Q: What does PBE give for ordered Ge$_{0.25}$Si$_{0.75}$O$_2$ (#143)?
A: The mean electron mass is 0.71 m_e.

Task: estimate the PBE result for W$_2$Ta intermetallic (#139) (remark: doubtful: it includes the strain energy of another functional's geometry).
Answer: energy of formation -0.10 eV/atom

Task: estimate the PBE+D3(BJ) result for titanium molybdenum sulfide (TiMo$_3$S$_8$) (#187) ((0001) in-plane biaxial strain of -2%).
Answer: energy relative to the unstrained cell 12.45 meV/atom and mean in-plane stress, positive in tension -5.657 GPa

Task: estimate the PBEsol result for L10 PdZn (P4/mmm) (+2% uniaxial strain along [100], other dimensions held) (remark: without LO-TO splitting).
Answer: top optical phonon 204 cm-1

Task: estimate the PET-MAD-S 1.6 (machine-learned potential) result for lead zinc selenide (PbZnSe$_2$) (#140).
Answer: energy of formation -0.62 eV/atom

Q: What does PBEsol give for In4AlAs5 (I-4m2) (-1.6% uniaxial strain along [100])?
A: The volume is 26.9 Å³/atom.

Task: estimate the HSE06 result for lithium scandium oxide (LiScO$_2$) (#92) (keeping the LiAlO$_2$ lattice).
Answer: theoretical band gap 6.17 eV

Q: What does PET-OMAD-S (machine-learned potential) give for hafnium tungsten oxide (HfWO$_5$) (#6)?
A: The lowest optical phonon at the zone centre (negative if imaginary) is -76.64 cm⁻¹.

Task: estimate the PET-OMat-S (machine-learned potential) result for lanthanum gallium antimonide (LaGaSb$_2$) (#20).
Answer: energy of formation -0.69 eV/atom

Q: What does LDA give for yttrium gallium aluminum nitride (Y$_2$GaAl$_2$N$_5$) (#160)?
A: The volume is 13.1 Å³/atom.

Q: What does PET-OMAD-S (machine-learned potential) give for Li$_2$PtGa intermetallic (#216)?
A: The shear modulus (Hill average) is 32.79 GPa, the Young's modulus (Hill average) is 87.40 GPa, the elastic constant C11 is 104.2 GPa, the elastic constant C12 is 78.41 GPa, the elastic constant C44 is 60.03 GPa and the Poisson's ratio (Hill average) is 0.333.

Task: estimate the LDA result for Hf₂SrBaO₆ (P4/mmm, tetragonal).
Answer: energy of formation -3.95 eV/atom